C substituting for N in wurtzite AlN (P63mc) (under -0.5% of biaxial strain in the (0001) plane, 5.56% C) was studied in vdW-DF-cx, where its maximum site-projected spin moment equals 0.505 μB.

Within PET-OMat-S+D3(BJ) (machine-learned potential), Br substituting for S in InAlS3 (R3c) (1 in 18) is found to have a substitutional energy of 0.33 eV.

A (010)-cut slab of GaAl$_{2}$P$_{3}$ (around 12 Å thick, {110} surface in the parent cubic setting) was studied in PBE+D3, where its electron affinity (EA) equals 4.31 eV.

Within WC, a sheet of AlBN2 is found to have an IP of 5.31 eV.

Within MACE-MPA-0 (machine-learned potential), a neutral vacant N site (VN) (next to 1 Al and 5 Sc) in Sc$_{3}$GaAlN$_{5}$ (Cm, No. 8) (30-atom cell, chemical potentials of the pure elements) is found to have a defect formation enthalpy ΔH$_{f}$ of 3.23 eV.

ordered Hf$_{0.5}$Zr$_{0.5}$O$_{2}$(110) surface (I4$_{1}$/a, No. 88) (5.4 Å thick film) was studied in TPSS, where its IP equals 5.23 eV.

Within SevenNet-l3i5 (machine-learned potential), orthorhombic Ba4SrCdO6 (Pmmm) is found to have a cell volume per atom of 19.8 Å³/atom.

Within PET-OMat-S (machine-learned potential), a neutral vacant Ge site (VGe) (site 5 of 5) in ordered Ge$_{2.5}$Si$_{0.5}$N$_{4}$ (Pm, No. 6) (28-atom cell, chemical potentials of the pure elements) is found to have a defect formation enthalpy ΔH$_{f}$ of 8.85 eV.

The (001) surface plane of vanadium disilicide (VSi$_{2}$) (Fddd, No. 70) (10.4 Å thick film) was studied in PBEsol (remark: doubtful: it includes the strain energy of another functional's geometry), where its γ$_{surf}$ equals 2.25 J/m2.

ordered InAs$_{0.5}$P$_{0.5}$(11$\bar{2}$0) surface (P3m1, No. 156) (8.4 Å thick film) was studied in LDA, where its γ$_{surf}$ equals 0.62 J/m2.

Within r2SCAN, Se substituting for As (SeAs) (site 3 of 4) in GaAl$_{5}$As$_{6}$ (Pmm2, No. 25) (substituted fraction x = 1/24) (remark: doubtful) is found to have a substitutional energy of 0.59 eV.

In experiments on Al (Fm-3m), the mean surface energy is 1.14 J/m² (in ultra high vacuum or helium). fcc aluminium(110) surface (7.1 Å thick film) was studied in PBE (remark: doubtful: it includes the strain energy of another functional's geometry), where its γ$_{surf}$ equals 0.96 J/m2.